1. ZnBi₂ in P3̄m1, sheared by +1.8% between the [11̄00] and [0001] axes: PBEsol (remark: doubtful: the cells may differ in a second way, such as a distortion that only some of them made, so their differences needn't come from the stated change) electronic density of states near the Fermi level (within about 0.2 eV) 0.487 states/eV per atom
2. PbHg₂Te₃ in P3̄m1, at a pressure of 3 GPa: r²SCAN lattice parameter a 4.336 angstrom, length of lattice vector c 10.55 angstrom, calculated density 9.578 g/cm^3, nearest-neighbor distance averaged over all atoms 3.037 angstrom, minimum first-shell coordination distance d_min of Te 3.003 angstrom, longest Te bond length in the first coordination shell 3.144 angstrom